First-principles data

We ran r2SCAN+rVV10 on (cyclopentadienyl)tris(dimethylamido)hafnium adsorbed on surface-chlorinated (-111)-oriented monoclinic HfO2 carrying 2.3 terminally bound and 6.9 bridge-bonded Cl per nm² (1.31 nm² cell) (remark: not checked against measurements; includes the strain of a crowded layer) and found that its energy change on adsorption of the intact molecule (negative if bound) is -0.75 eV.